Computed values

Calculations on TaPtAl (#216) (-3.6% uniaxial strain along [110], other dimensions held) with mBEEF yield an energy relative to the unstrained cell of 24.67 meV/atom and a uniaxial stress, positive in tension of -12.48 GPa. With PBEsol, we obtain for Ru3CdSiGe (#139) an elastic constant C33 of 281.4 GPa, an elastic constant C44 of 68.40 GPa, a Poisson's ratio (Hill average) of 0.328, a longitudinal speed of sound in a polycrystal of 5.533 km/s, a transverse speed of sound in a polycrystal of 2.799 km/s and an elastic Debye temperature of 387.9 K. Calculations on Ba3Ti2S7 (#139) (on the lattice of Ba3Hf2S7) with HSE06 yield a calculated smallest direct gap of 0.951 eV. Calculations on PbSiC (Cm) with r2SCAN yield a density of 6.083 g/cm³, a mean distance to the nearest neighbour of 2.037 Å, a lattice constant a of 11.21 Å, a lattice constant b of 3.164 Å, a lattice constant c of 8.123 Å and a mean distance from the Pb site to its first shell of neighbours of 2.995 Å. Calculations on MgGa2GeN4 (#121) (-0.5% uniaxial strain along [001]) with BEEF-vdW yield an energy relative to the unstrained cell of 0.127 meV/atom and a uniaxial stress, positive in tension of -0.624 GPa. Calculations on W2IrCu (Cmmm) with LDA (remark: doubtful) yield a mean Fermi velocity of 4.497 10⁵ m/s. With optB88-vdW, we obtain for Co2Al2Ge (#164) a density of states within about 0.2 eV of the Fermi level of 0.643 states/eV per atom. With r2SCAN, we obtain for LaO (Fm-3m) a volume of 17.0 Å³ per atom.